Simulation summary

Compound, Case, Theory, Remark, Result
"amorphous mixed oxide of indium, gallium and zinc in the atomic proportions 1:3:6", "Zn atom (neighbours O at 1.90, 1.93, 2.10 and 2.19 Å; nearest metal Zn at 2.66 Å; 3.9 Å from the defect) at interstitial H (charge +1; as a hydroxyl; nearest metals Zn at 2.5 Å, In at 2.5 Å, Zn at 2.8 Å, In at 2.8 Å and Zn at 2.8 Å)", LAK on r²SCAN geometries, such values missed their lab check; a learned potential made the glass, ⁶⁷Zn quadrupolar coupling constant C_Q -32.9 MHz; ηQ 0.44
atomic Si adsorbed on Si-terminated CoSi2(111) precovered with 16.1 Si per nm², simulation cell of 1.49 nm² in the surface plane, optB88-vdW//rev-vdW-DF2, the same calculation in rev-vdW-DF2 missed its lab check on clean surfaces, formation energy referenced to gas-phase SiH4 and H2 0.39 eV
Mo(110) at a terrace loading of 3.6 I/nm², "etch step *MoI2 + *I → MoI3(g) (the Mo is an adatom, and takes I from the terrace), lateral cell area of 1.12 nm²", rev-vdW-DF2//r²SCAN+rVV10, not checked against measurements; a higher saddle may lie on the way; another form of the site takes a further ligand with no barrier; the open-shell product is less sure, overall activation barrier including product desorption (maximum energy increase from any state to a subsequent one) 6.74 eV
OH-terminated α-cristobalite SiO2(101) bearing 4.9 single Si–OH groups per square nanometer, "F atom (in F4H2NW; bonded to W; accepting 2 H bonds from O; one of 4 alike) of the adsorbed product of the step O-WF5* + NH3 → O-WF4(NH2)* + HF (earlier: WF6 binds at O-H and loses F as HF), areal coverage of 0.61 per square nanometer", r²SCAN ΔSCF on r²SCAN+rVV10 geometries, not checked against measurements; the product may have lower forms, "F 1s binding energy shift relative to F bonded to W in gas-phase WF6 -2.05 eV; initial-state F 1s chemical shift referenced to W-bonded F in the free WF6 molecule -1.25 eV; F 1s BE shift due to final-state effects, referenced to F bound to W in WF6 vapor -0.80 eV"